Formula	Space group	Case	Functional	Remark	Result	expt.
antiperovskite Sr3SnO	-	Sn(i) center	r2SCAN+rVV10 with HSE06 band edges	further charges may be stable	unpaired electrons (charge -1) 1; unpaired electrons (charge -2) 0.00	-
LiCuO	I4/mmm, tetragonal	Cu(i) center, under the most favorable growth conditions for the defect	r2SCAN with HSE06 band edges	-	formation energy with Fermi level in mid gap 1.03 eV	-
Ti3Sn2O10(100)	Cmm2, orthorhombic	terminated by 5 O over Ti6Sn4O10	DFT-r2SCAN	-	surface energy 1.0 J/m²	-
CsSO3F	P21/c	(010) surface, ending in half a plane of O over S, Cs, OF, OF, Cs, S and 4 O	DFT-r2SCAN	-	surface energy 0.2 J/m²	-
LaMg2NbN4	Pmn2_1, orthorhombic	Co(Mg) center, under the most favorable growth conditions for the defect	r2SCAN with HSE06 band edges	-	formation energy with Fermi level at valence band top (charge -3) 11.63 eV	-
Ba2CaSnS4(001)	P2/m, monoclinic	terminated by half a plane of BaSn over S, from the bulk band edges	r2SCAN+rVV10	-	electron affinity 1.2 eV	-
Hf2ZrAl(101)	P4/mmm, tetragonal	terminated by half a plane of HfAl over HfZr	DFT-r2SCAN	-	work function 3.9 eV	-
MgTi3N4(201)	Cmmm, orthorhombic	terminated by MgTi3N4 over MgTi3N4	DFT-r2SCAN	-	work function 2.8 eV	-
Mg2Al2Se5	P-3m1, trigonal	Si(Al) center	DD-RSH-CAM	-	transition level above valence band (+1/-1) 1.61 eV; transition level below conduction band (+1/-1) 1.09 eV	-
Ge4TeSe3(010)	Pmn2_1, orthorhombic	terminated by Ge over GeTeSe	r2SCAN+rVV10	-	tensile surface stress averaged over directions 0.0 N/m	-
copper selenophosphate	I-42m, tetragonal	Zn(Cu) center, 4d position, fractional coordinates 0, 0.5, 0.25, optimal growth conditions for forming this defect	r2SCAN with HSE06 band edges	further charges may be stable	formation energy with Fermi level at valence band top (charge +1) 0.26 eV; formation energy with Fermi level at valence band top (charge 0) 1.18 eV	-
CuCdAlS3(010)	Cm, monoclinic	terminated by CuCdAlS3 over CuCdAlS3	DFT-r2SCAN	-	outer atoms move out from slab middle (Cd) -0.35 Å; outer atoms move out from slab middle (Cu) -0.56 Å; outer atoms move out from slab middle (Al) -0.53 Å	-
La2Pd4InGa3(001)	P-4m2, tetragonal	terminated by half a plane of Pd over La and, on the other side, terminated by half a plane of Pd over InGa	DFT-r2SCAN	-	mean surface energy 1.22 J/m²; mean tensile surface stress averaged over directions 0.6 N/m	-
TaxNb1−xGe2 (x = 0.222)	P6_222, hexagonal	randomly substituted solid solution	DFT-r2SCAN	-	mean nearest neighbour distances (Ta–Ge) 2.80 Å; mean nearest neighbour distances (Nb–Ge) 2.80 Å	-
Ag2SeO4	Fddd	(001) surface, ending in 2 O over Ag2Se, from the bulk band edges	DFT-r2SCAN	-	electron affinity 5.7 eV	-
tetragonal perovskite barium metatitanate(100)	-	terminated by half a plane of TiO2 over BaO, from the bulk band edges	DFT-r2SCAN	-	electron affinity 3.6 eV	BaTiO3 (P4mm): electron affinity = 3.82 eV